{"compound": "B2 AlPd", "system": "+1.6% uniaxial strain along [110]", "method": "GGA-PBEsol", "atomic volume [Å³/atom]": 14.2}
{"compound": "SnSi₂CGe₂", "space_group": "Imm2", "method": "GGA-PBE", "atomic volume [Å³/atom]": 19.6}
{"compound": "cubic MoC", "space_group": "Fm-3m", "method": "GGA-PBE", "atomic volume [Å³/atom]": 10.4}
{"compound": "SnGeSi₄N₈", "space_group": "Pm", "system": "+1.6% biaxial strain in the (001) plane", "method": "GFN1-xTB (tight binding)", "atomic volume [Å³/atom]": 12.0}
{"compound": "YLuSi2O7", "space_group": "C2", "system": "+0.8% uniaxial strain along [001]", "method": "TPSS", "atomic volume [Å³/atom]": 12.8}
{"compound": "InAl5Sb6", "space_group": "P31m", "system": "+1.2% biaxial strain in the (10-10) plane", "method": "MACE-MPA-0+D3(BJ) (machine-learned potential)", "atomic volume [Å³/atom]": 30.2}
{"compound": "ordered GaP₀.₅Sb₀.₅", "space_group": "R3m", "system": "-3% biaxial strain in the (0001) plane", "method": "revTPSS", "atomic volume [Å³/atom]": 23.3}
{"compound": "GaB₃N₄", "space_group": "Imm2", "system": "at 3 GPa", "method": "r²SCAN+D3(BJ)", "atomic volume [Å³/atom]": 9.7}